We ran GLLB-SC on RbAgSiCl6 [P312] (at 4 GPa) and found that its calculated direct gap E_g,dir is 5.618 eV.